r2SCAN+rVV10 predicts that YSc2Se3Cl3 (Pmmn) (remark: or more) has a largest principal effective mass of holes of 50 m_e.

r2SCAN+rVV10 gives BrOTl (Pmmn, #59) a largest principal effective mass of holes of 5.859 m_e, an energy separation between the highest and second-highest valence bands at the VBM k-point of 0.14 eV and an average in-plane electron effective mass of 0.21 m_e.

r2SCAN+rVV10 gives AsRhTe (P2₁3, #198) a largest principal effective mass of holes of 0.31 m_e, an energy separation between the highest and second-highest valence bands at the VBM k-point of 0.64 eV, a minimum interband spacing to the next-higher band over near-edge electron states of 0.00 eV, a minimum splitting between the top two valence bands near the VBM of 0.37 eV, a magnitude of the exchange splitting of the conduction band edge of 0.00 eV and a depth of the highest opposite-spin valence state below the valence band maximum of 0.00 eV.

DFT (r2SCAN) gives BaO₆Si₂Zn (C2/c, #15) a largest principal effective mass of holes of 9.17 m_e, an energy separation between the highest and second-highest valence bands at the VBM k-point of 0.21 eV, a minimum interband spacing to the next-higher band over near-edge electron states of 1.85 eV, a minimum splitting between the top two valence bands near the VBM of 0.04 eV, a magnitude of the exchange splitting of the conduction band edge of 0.00 eV and a depth of the highest opposite-spin valence state below the valence band maximum of 0.00 eV.

r2SCAN+D3 gives rhombohedral SbI3 (R-3) a largest principal effective mass of holes of 3.038 m_e, an energy separation between the highest and second-highest valence bands at the VBM k-point of 0.51 eV, a ratio of the larger to the smaller of the average electron and hole effective masses of 2.17 and a larger of the average electron and hole effective masses of 2.38 m_e.

r2SCAN+rVV10 predicts that Cs₂GeSe₄ (C2/m, #12) has a largest principal effective mass of holes of 15.24 m_e, an energy separation between the highest and second-highest valence bands at the VBM k-point of 0.50 eV, a minimum interband spacing to the next-higher band over near-edge electron states of 0.10 eV and a minimum splitting between the top two valence bands near the VBM of 0.23 eV.

DFT (r2SCAN) predicts that the lutetium aluminum tin oxide LuAlSnO₅ (Pbam, #55) has a largest principal effective mass of holes of 8.18 m_e, an energy separation between the highest and second-highest valence bands at the VBM k-point of 0.00 eV, a minimum interband spacing to the next-higher band over near-edge electron states of 1.33 eV, a minimum splitting between the top two valence bands near the VBM of 0.00 eV, a magnitude of the exchange splitting of the conduction band edge of 0.00 eV and a depth of the highest opposite-spin valence state below the valence band maximum of 0.00 eV.

r2SCAN+rVV10 predicts that IIn₃P₂S (Pmn2₁, #31) (remark: or more) has a largest principal effective mass of holes of 50 m_e.